First-principles data

Formula, Space group, Case, Functional, Remark, Result
beta-Si3N4, P63/m, "Mg on Si's site, charge 0, spin 1, about Cs symmetry, nucleus: N with 3 Si at 1.74 to 1.77 Å, 2.84 Å from the atom with the most spin, mean of 2 alike", r2SCAN on HSE06 geometries, -, ¹⁴N quadrupole coupling constant e²qQ/h -1.37 MHz; atomic spin population (Voronoi partitioning) 0.099 electrons
CO adsorbed on Ru(10-11), -, -, optB88-vdW//rev-vdW-DF2, the same calculation in rev-vdW-DF2 missed its lab check, "binding energy to the surface (negative if bound) -2.07 eV; formation energy taking CH4(g), H2O(g) and H2(g) as reference states 0.57 eV"